Calculations on atomic F on the N-terminated ε-TaN(10-11) surface (1.2 F atoms/nm², most stable site) with r2SCAN+rVV10 on rescaled rev-vdW-DF2 geometries (remark: the same calculation in rev-vdW-DF2 missed its lab check on pure metals) yield an adsorption energy (F taken from gaseous HF minus ½ H2, negative if exothermic) of -2.59 eV. With r2SCAN+rVV10 on rescaled rev-vdW-DF2 geometries, we obtain for the atomic P adsorbate on the Pt(111) slab (2.1 P atoms/nm², most stable site) (remark: the same calculation in rev-vdW-DF2 missed its lab check on pure metals) an adsorption energy (P taken from gaseous PH3 minus 3/2 H2, negative if exothermic) of -2.49 eV. Calculations on atomic B on the Si-terminated (112) surface of tetragonal WSi2 (1.2 B atoms/nm², most stable site) with rev-vdW-DF2 (remark: this method missed its lab check on pure metals; metastable, as a structure with a displaced host atom lies lower) yield an adsorption energy (B taken from gaseous BH3 minus 3/2 H2, negative if exothermic) of 0.14 eV. Calculations on one HF molecule on free-standing monolayer h-BN with a triangular 16-atom hole (ten B and six N) whose 12 rim atoms are replaced by O (the relaxed defect's two sides differ, and one is called the upper) with HSE06-D3(BJ) on r2SCAN+rVV10 geometries (remark: r2SCAN+rVV10 missed its lab check on the few such cases measured) yield an adsorption energy (in its physisorption well on the upper side, negative if bound) of -0.350 eV and an adsorption energy (in its physisorption well on the way out below, negative if bound) of -0.310 eV. Calculations on the reaction As4(g) → As4* (adsorption of a growth species) on InAs(110) clean surface (1.57 nm² cell) with RPBE//r2SCAN+rVV10 (remark: not checked against measurements) yield an adsorption energy (negative if bound) of 0.13 eV. With r2SCAN+rVV10, we obtain for the reaction InCH3(g) → InCH3* (adsorption of a growth species) on H-covered InN(0001) (H on three top atoms in four, 1.30 nm² cell) (remark: not checked against measurements) an adsorption energy (negative if bound) of -2.39 eV. Calculations on the atomic O adsorbate on the CoSi2 (110) facet terminated by both Co and Si (1.2 O atoms/nm², most stable site) with r2SCAN+rVV10 on rescaled rev-vdW-DF2 geometries (remark: the same calculation in rev-vdW-DF2 missed its lab check on pure metals) yield an adsorption energy (O taken from gaseous H2O minus H2, negative if exothermic) of -1.30 eV. Calculations on the atomic O adsorbate on the TiSi (210) facet terminated by both Si and Ti (axes b < c < a, 1.0 O atoms/nm², most stable site) with RPBE on rescaled rev-vdW-DF2 geometries (remark: the same calculation in rev-vdW-DF2 missed its lab check on pure metals) yield an adsorption energy (O taken from gaseous H2O minus H2, negative if exothermic) of -1.22 eV. With RPBE-D3(0) on r2SCAN+rVV10 geometries, we obtain for one Ar atom on free-standing monolayer h-BN with a triangular 16-atom hole (ten B and six N) whose 12 rim atoms are replaced by O (the relaxed defect's two sides differ, and one is called the upper) (remark: r2SCAN+rVV10 missed its lab check on the few such cases measured) an adsorption energy (in its physisorption well on the upper side, negative if bound) of -0.078 eV. With RPBE on rescaled rev-vdW-DF2 geometries, we obtain for the atomic S adsorbate on the Pd(111) slab (1.7 S atoms/nm², most stable site) (remark: the same calculation in rev-vdW-DF2 missed its lab check on pure metals) an adsorption energy (S taken from gaseous H2S minus H2, negative if exothermic) of -1.36 eV. Calculations on the reaction As2(g) → As2* (adsorption of a growth species) on bare (110) face of GaP (1.25 nm² cell) with HSE06-D3(BJ)//r2SCAN+rVV10 (remark: not checked against measurements) yield an adsorption energy (negative if bound) of -1.67 eV. Calculations on atomic P on the W(100) surface (1.2 P atoms/nm², most stable site) with rev-vdW-DF2 (remark: this method missed its lab check on pure metals) yield an adsorption energy (P taken from gaseous PH3 minus 3/2 H2, negative if exothermic) of -3.47 eV. With BEEF-vdW on rescaled rev-vdW-DF2 geometries, we obtain for the atomic C adsorbate on the Ti(0001) slab (1.9 C atoms/nm², most stable site) (remark: the same calculation in rev-vdW-DF2 missed its lab check on pure metals; magnetic, but relaxed without spin) an adsorption energy (C taken from gaseous CH4 minus 2 H2, negative if exothermic) of 0.56 eV. With BEEF-vdW on rescaled rev-vdW-DF2 geometries, we obtain for chemisorbed Si on stepped Ru(10-15) (1.0 Si atoms/nm², most stable site) (remark: the same calculation in rev-vdW-DF2 missed its lab check on pure metals) an adsorption energy (Si taken from solid Si, negative if exothermic) of -1.89 eV.